Task: estimate the DFT (r2SCAN) result for [1-210](30-31) STGB of hcp Ti (remark: not checked against measurements).
Answer: perfect-crystal cleavage energy for the planes of the boundary 4.23 J/m²